Computed values

With DFT (PBEsol), we obtain for ordered RbSn2Cl2.5Br2.5 (Cm) a θD^el of 166.8 K.

With r2SCAN meta-GGA, we obtain for Sc2Si3Y2 (P-6m2) (remark: doubtful) an electronic density of states near the Fermi level (within about 0.2 eV) of 0.460 states/eV per atom.

Calculations on CdNa2Se4Sn(010) (C2/m) (t_film = 9.9 Å) with PBE0@PBE yield an E_vac − E_CBM of 3.89 eV.

Calculations on Au2BiInSb2(11-20) (R3m) (t_film = 4.6 Å) with DFT (PBE) yield an E_surf of 0.25 J/m^2.

With SevenNet-l3i5+D3(BJ) (machine-learned potential), we obtain for a nanosheet of ordered In0.75Ga0.25Se0.75S0.25 (Pm) (1-layer) a heat of formation of -0.46 eV/atom.

Calculations on BaS3Sr (I41md) with r2SCAN meta-GGA yield an average volume per atom of 27.7 Å3/atom.

With DFT (PBEsol), we obtain for the point defect v_Be[0] in α-BeO4S (30 atoms per supercell, pure elements as reference) a formation energy E_f of 9.30 eV.

With RPBE, we obtain for the point defect Fe_Re in CRe2 (P63/mmc) (on 1 of 16 sublattice sites) an electronic density of states near the Fermi level (within about 0.4 eV) of 0.299 states/eV per atom.

Calculations on ordered InSe0.75S0.25 (Cm) with PBE+D3(BJ) yield an average volume per atom of 28.5 Å3/atom.

Calculations on ordered InP0.75As0.25 (P1) with DFT (PBEsol) yield a unit-cell edge length a of 4.191 Å, a lattice parameter b of 7.261 Å and a lattice constant c of 7.261 Å.

Calculations on the point defect Zr_Nb in Co2NbNi (P4/mmm) (doped with 12.5% zirconium) with DFT (PBEsol) yield a unit-cell edge length a of 3.649 Å, a lattice constant c of 3.524 Å, an average distance from the impurity site to the 12 nearest atoms of 2.588 Å and a ΔV/V (per-atom volumes) of 0.823 %.

Calculations on a (10-10)-oriented slab of PbPt (around 11 angstroms thick, outermost lead swapped out for bismuth) with rVV10 (remark: doubtful: the k-mesh, or the interpolation on it, may be too coarse) yield an electronic density of states near the Fermi level (within about 0.2 eV) of 0.535 states/eV per atom.